Calculated properties

AlSiO₃ [No. 162] (in the unit cell of InSiO₃) was studied in HSE06, where its average distance from each atom to its closest neighbor equals 1.798 Å and its ⟨dNN⟩ (Al site, 6-fold coordination) equals 2.053 Å.
Within r2SCAN, CsRbBr₂ [No. 166] is found to have a volume of 45 Å³/atom.
TiPtHg [No. 129] (in the unit cell of TiPtAu) was studied in HSE12s, where its calculated electronic band gap equals 0.0 eV.
Within MACE-MPA-0 (machine-learned potential), NiAs-type BeTe [No. 194] is found to have a ΔE relative to the ZB phase of 473.6 meV per atom.
K₂NaPO₄ [No. 82] was studied in PBEsol, where its electron effective mass m* equals 0.49 mₑ.
Within r2SCAN, Mg₇S₅SeTe [No. 160] is found to have a hole effective mass (harmonic mean over directions) of 0.354 mₑ.
Within r²SCAN+D3(BJ), TiMo₃S₄Te₄ [No. 156] (-1% uniaxial strain parallel to [112̄0]) is found to have a volume of 22 Å³/atom.
Within PBEsol, CaNi4SiP2 [P4/mmm] (remark: without LO-TO splitting) is found to have a highest optical phonon frequency at Γ of 375 1/cm.